| compound | case | method | remark | result |
|---|---|---|---|---|
| HfO2/SiO2 on Si0.75Ge0.25(001) strained to Si | Si atom (bonded to 4 O at 1.60 to 1.65 Å; 2.5 Å into the amorphous SiO2 from the Si0.75Ge0.25/SiO2 interface at the channel's lower face) in a stack | r2SCAN ΔSCF on HSE06 geometries | atoms' shifts narrowly missed their lab check; one small model of the interface; the alloy is an ordered stand-in; the frozen core made Si's shifts 12% too large in test molecules; includes this model's interface dipole | Si 2p chemical shift from the average binding energy in the bulk-like region of the Si0.75Ge0.25 3.27 eV |
| formation of the H⁺ fragment ion from gaseous CH2FCHF2⁺ by neutral loss of CHF2CHF | parent molecule: 1,1,2-trifluoroethane | ωB97M-V//ωB97X-D3(BJ) | not checked against measurements | energy change on dissociation at 0 K 6.36 eV |
| polar Pca2₁ phase of HfO2 with 18.8 cat.% Yb and compensating vacancies on 4.69% of O sites | unstressed, disorder represented by a single Hf26Yb6O61 quasirandom cell | r²SCAN | not checked against measurements; the polar phase is strongly distorted; a more distorted form of the stress-free polar phase is lower | Hill-averaged bulk modulus 207 GPa; VRH shear modulus 88 GPa |
| amorphous HfO2 with 6.7 OH/nm² | reaction O-H* + butanal → O-(butanal·H)*, in-plane cell area 1.19 nm², pressure of the gas 10 Pa | transition-state theory on r2SCAN+rVV10 | this method missed its lab check on sticking probabilities; includes a surface proton's move; one patch of a glass that a learned potential made; other bonds change too; the product can fall back, so it assumes a further step that takes 1 s; with estimated vibrations | base-10 logarithm of the per-site net rate in s⁻¹ at 150 °C, assuming no competing reactions -6.0; base-10 logarithm of the per-site net rate in s⁻¹ at 250 °C, assuming no competing reactions -7.2; base-10 logarithm of the per-site net rate in s⁻¹ at 350 °C, assuming no competing reactions -8.2; base-10 logarithm of the per-site net rate in s⁻¹ at 450 °C, assuming no competing reactions -9.0 |
| amorphous InGaZnO4 | O atom (bonded to 2 In and 1 Ga at 1.88 to 2.16 Å), quenched, defect-free, sample ID 5 | r²SCAN | such values missed their lab check; a learned potential made the glass | ¹⁷O C_Q 4.38 MHz; electric-field-gradient (EFG) asymmetry η 0.58 |
| reaction Ir(acac)2* + H* → Ir(acac)* + Hacac* on Si-terminated IrSi(011) (axes b < a < c) | Hacac: acetylacetone (enol), acac: acetylacetonate | r2SCAN+rVV10//rev-vdW-DF2 | the same calculation in rev-vdW-DF2 missed its lab check; a much lower path may exist; only an estimate, as no saddle converged | activation energy Ea (reference: reactants adsorbed separately) 2.11 eV |
| an extra Mg atom in amorphous InGaZnO4 | charge +2, mean over cells' lowest sites | r²SCAN | a learned potential made the glass | Bader charge of Mg 1.75 e; total spin moment M_tot 0 μB |
| perovskite phase of LaAlO3 | stress-free, space group Imma | r2SCAN+rVV10 | not checked against measurements; its symmetry isn't settled | average distance from La to its bonded neighbors 2.650 Å; minimum La bond distance d_min 2.500 Å; CN_eff(La) 11.4; maximum La displacement from the ideal position 0.00 Å; average distance from Al to its bonded neighbors 1.896 Å; minimum Al bond distance d_min 1.896 Å |
| intermediate in the gas-phase ligand metathesis WF6 + AlH3 → WHF5 + AlH2F | singlet, both breaking and forming bonds present | PW6B95-D3(BJ)//ωB97X-D3(BJ) | not checked against measurements | H_rel (298 K, separated reactants as zero) -82.2 kJ mol⁻¹ |
| amorphous In-Ga mixed oxide with a molar In-to-Ga ratio of 1:1 | In atom (bonded to 6 O at 2.03 to 2.41 Å), quenched, defect-free, sample ID 1 | r2SCAN with semicore states | such values missed their lab check, which had only other elements; a learned potential made the glass | ¹¹⁵In NQCC (C_Q) -318 MHz |
| gas-phase dissociative ionization e⁻ + TiCl(OMe)2 → TiCl(OMe)⁺ + OCH3 + 2 e⁻ | - | ωB97M-V//ωB97X-D3(BJ) | not checked against measurements; unsure, as CCSD(T) disagrees | thermochemical reaction threshold ΔE(0 K) 11.65 eV |
| one Re atom on free-standing pristine monolayer 1T-HfS2 | where it lands, in a periodic sheet of 48 atoms | r2SCAN+rVV10 | - | highest occupied level relative to vacuum on the atom side -5.41 eV; LUMO level, with the atom-side vacuum level as zero -5.10 eV |
| clean rutile TiO2(110) surface | reaction Ti(OCH3)3* + CH3OH(g) → Ti(OCH3)4* + H* (on O) at a top Ti atom (originally bonded to 5 O), 1.15 nm² surface cell | r2SCAN+rVV10 | not checked against measurements; a state may be metastable; sensitive to the slab's thickness | energy of reaction for ligand uptake -0.82 eV |
| the aqueous cleavage of the P-O bond of PH(O)(OCH2CH3)-OCH2CH3 by acid hydrolysis with H3O⁺ | 3 further explicit waters, etchant at 1 mol/L, associative path | PBE0-D3(BJ)/SMD//B3LYP-D4 | this method missed its lab check; the change with temperature is unreliable; a lower path may exist; probably too high, as the hydronium must stay beside the bond | log10 of the reaction rate per bond in 1/s from the Eyring equation at 80 °C with 1 M etchant -7.0; log10 of the reaction rate per bond in 1/s from the Eyring equation at 160 °C with 1 M etchant -5.0 |
| reaction N2H5⁺(aq) ⇌ N2H4(aq) + H⁺(aq) | ligand, in any protonation state: hydrazine | r2SCAN-D4/SMD//B3LYP-D4 with 12 explicit outer waters | the method's mean absolute error on like measurements is 2.0 log units | acid dissociation exponent at 25 °C 5.0 |
| a single In adatom on Cu(100) | unreacted with the surface | r2SCAN+rVV10 | this method missed its lab check | Eb = E_slab + E_atom − E_slab+atom 3.13 eV |